trigonal ordered NaNbSe₁.₅S₀.₅ (P3m1, no. 156) by HISS -> computed min. direct gap 1.175 eV
orthorhombic Al₆Ni₂CoRu₃ (Amm2, no. 38), silver replacing ruthenium (next to 8 Al, 2 Co, 1 Ni and 3 Ru), sublattice concentration 1/6 by r2SCAN meta-GGA -> substitution energy E_sub 1.6 eV
NiAg4Al5 (Pm), In substituting for Al (site 1 of 5), 1 in 20 by PET-MAD-S 1.6 (machine-learned potential) -> substitution energy E_sub 0.3 eV
BaPdAuGe2 (Cmme), K substituting for Ba, 1 in 6 by PET-OMat-S (machine-learned potential) -> substitution energy E_sub 1.7 eV
Ti2Pd2Ni2InAl (P-4m2), neutral Ni-on-In antisite, 32-atom cell, from the pure elements by r2SCAN+rVV10 -> formation energy E_f 0.9 eV
orthorhombic Bi₄Se₃O₄ (Amm2, no. 38) by evGW0@r2SCAN -> computed energy band gap 1.3 eV
cubic PdFr₂Br₆ (Fm3̄m, no. 225) by r2SCAN meta-GGA -> computed largest spacing between adjacent energy levels near the Fermi level 0.981 eV, computed gap between the highest occupied and lowest unoccupied levels 0.981 eV
hexagonal ordered V₂Ge₀.₅Si₀.₅N(112̄0) (P6̄m2, no. 187), film thickness 7.3 Å by vdW-DF3-opt2 -> work function 4.4 eV
SrRuP (P4/nmm), (100) surface, 4.0 Å film by r2SCAN+SOC -> specific surface energy 1.2 J m⁻²
triclinic Al₂In₅As₇ (P1, no. 1), mercury replacing aluminum (site 2 of 2), sublattice concentration 1/4 by DFT (PBEsol) -> computed gap between the highest occupied and lowest unoccupied levels 0.000 eV
tetragonal Pt₇ZrGe₂(1 0 0) (I4/mmm, no. 139), film thickness 4.0 Å by r2SCAN meta-GGA -> ⟨d_NN⟩ 2.532 Å, slab thickness d between the centres of the outermost atoms 2.376 Å, min. internuclear distance 2.471 Å
rhombohedral Ti₃La₄O₁₂ (R3̄, no. 148), silver replacing titanium (site 2 of 2), sublattice concentration 1/6 by HSE06 hybrid DFT -> a 5.574 Å, lattice constant c 26.35 Å, average bond length at the dopant site (6 nearest neighbors) 2.133 Å, per-atom volume change ΔV/V_0 1.964 %
tetragonal CuRu₂Ti₃ (P4/mmm, no. 123), gold replacing copper, sublattice concentration 1/4 by r2SCAN meta-GGA -> mean density of states in a window of roughly ±0.4 eV centred on E_F 0.609 states/eV per atom
monoclinic Zn₂SrK₂Se₂S₂ (Cm, no. 8) by vdW-DF-cx (remark: doubtful: it includes the strain energy of another functional's geometry) -> ΔH_f -1.3 eV per atom
trigonal ordered InSe₀.₅S₀.₅ (P3m1, no. 156), arsenic replacing selenium (site 2 of 3), sublattice concentration 1/9 by B1WC -> M_tot per cell 1 μ_B, largest local spin magnetic moment μ_spin 0.231 μ_B
orthorhombic VCuRb₂S₄(0 1 0) (Fddd, no. 70), film thickness 9.9 Å by MACE-MPA-0 (machine-learned potential) -> specific surface energy 0.2 J m⁻²